Simulation summary

1. In5SnSb3Te (space group P1), neutral V_Sb (site 1 of 3), 30-atom supercell: rev-vdW-DF2 computed energy gap between occupied and unoccupied states 0.000 eV